According to rev-vdW-DF2 on r2SCAN+rVV10 geometries, the reaction Si-CH3 + H2S → Si-SH + CH4 of one molecule with one Si-CH3 bond in organosilicate glass (SiCOH) with one methyl group to each Si (modelled as Si22C22O33H66) (at one 1.85 Å bond picked for a low product, with the attacked Si bonded to 2 O and 2 C, and the leaving C to 3 H and 1 Si at angles of 111°, 111° and 112° to the bond) (remark: not checked against measurements; the glass is a bond-switching model) has a ΔE(free molecule + empty glass → pre-reaction complex) of -0.15 eV.
According to PBE0-D3(BJ)//ωB97X-D3(BJ), the vapor-phase ligand metathesis of SiH₂I₂ with SiH(CH₃)₃ giving SiH₃I and SiI(CH₃)₃ (remark: not checked against measurements) has an enthalpy of reaction at 298 K of -22.7 kJ/mol.